## B1 PbSe, substitutional As on the Se site, on 1 of 16 sublattice sites
PBE results
remark: doubtful: it includes the strain energy of another functional's geometry
energy of substitution: 1.63 eV

## BeCdSn2P4 [I-4], Sb substituting for Sn (site 1 of 2), 1 in 8
r2SCAN results
energy of substitution: 1.57 eV

## α-Al2O3 [R-3c], Ga substituting for Al, 1 in 16
r2SCAN results
energy of substitution: 3.33 eV

## monoclinic CaIn2Si2 [P2, No. 3], substitutional As on the Si site (5-fold site), on 1 of 12 sublattice sites
PBE results
remark: doubtful: it includes the strain energy of another functional's geometry
energy of substitution: -0.89 eV

## rhombohedral ordered Sn0.5Ge0.5Se0.5Te0.5 [R3m, No. 160], substitutional Br on the Te site, on 1 of 7 sublattice sites
MACE-MPA-0 (machine-learned potential) results
energy of substitution: -0.38 eV

## tetragonal Ni2Pd [I4/mmm, No. 139], substitutional Zn on the Ni site, on 1 of 18 sublattice sites
SevenNet-l3i5 (machine-learned potential) results
energy of substitution: -0.87 eV

## HfZrS3Se [Pm], P substituting for S (site 3 of 3), 1 in 12
PBE+D3(BJ) results
energy of substitution: 2.63 eV

## CuPt-ordered In0.5Ga0.5Sb, substitutional Zn on the Ga site, on 1 of 7 sublattice sites
PBE results
remark: doubtful: it includes the strain energy of another functional's geometry
energy of substitution: 0.40 eV

## dolomite-type SrB2SnO6 [R-3], In substituting for Sn, 1 in 4
vdW-DF-cx results
remark: doubtful: it includes the strain energy of another functional's geometry
energy of substitution: 2.49 eV

## monoclinic Ge5HfN8 [Pm, No. 6], substitutional O on the N site (site 1 of 8), on 1 of 16 sublattice sites
SevenNet-l3i5 (machine-learned potential) results
energy of substitution: -1.83 eV

## orthorhombic ordered W0.75Mo0.25SeTe [Pmm2, No. 25], substitutional Bi on the Te site (next to 1 Mo and 2 W), on 1 of 8 sublattice sites
PBE+D3(BJ) results
energy of substitution: 1.54 eV

## trigonal GeN2Zn [P3m1, No. 156], substitutional C on the N site (next to 1 Ge and 3 Zn), on 1 of 18 sublattice sites
PBEsol results
remark: doubtful: it includes the strain energy of another functional's geometry
energy of substitution: 2.89 eV

## trigonal Al2CS [P3m1, No. 156], substitutional Sn on the Al site (4-fold site), on 1 of 18 sublattice sites
PBEsol results
energy of substitution: 3.28 eV

## monoclinic InN6Sc4Y [C2/m, No. 12], substitutional Zr on the Sc site (site 2 of 2), on 1 of 12 sublattice sites
optB88-vdW results
remark: doubtful: it includes the strain energy of another functional's geometry
energy of substitution: 0.33 eV

## trigonal CNb2 [P-3m1, No. 164], substitutional B on the C site, 1-in-9 doping, with -1% equibiaxial strain parallel to (0001)
PBEsol results
energy of substitution: 0.75 eV

## KRbSn2O3 [R-3m], In substituting for Sn, 1 in 8
PBEsol results
energy of substitution: 1.17 eV